{"compound": "Y3CdN", "space_group": "P4/mmm", "method": "PET-OMat-S (machine-learned potential)", "elastic constant C44 [GPa]": 49.37, "highest zone-centre vibration of the computed cell [cm⁻¹]": 378.1, "Poisson's ratio (Hill average)": 0.259, "longitudinal speed of sound in a polycrystal [km/s]": 4.462, "transverse speed of sound in a polycrystal [km/s]": 2.546, "elastic Debye temperature [K]": 298.6}